Simulation summary

| formula | space group | system | method | remark | substitution energy [eV] |
|---|---|---|---|---|---|
| Chevrel-phase Mo3S4 | - | Cr replacing Mo, substitution level 1/12 | r2SCAN | - | 0.52 |
| Ru3Sn7 | #229 | Cd replacing Ru, substitution level 1/12 | HSE06 | doubtful: it includes the strain energy of another functional's geometry | 1.15 |